With r2SCAN+rVV10, we obtain for restructured a-Si₃N₄ bearing F and NH, with 1.7 HF nm⁻² adsorbed (1.16 nm² slab cell) (remark: a rebuilt layer, which a real surface needn't reach; from a provisional projection; one patch of a glass that a learned potential made) a mean ICOHP per H–N bond, added H with 1 N neighbours of -8.99 eV and a mean BO(H–N) by ICOBI, added H bonded to 1 N of 0.86.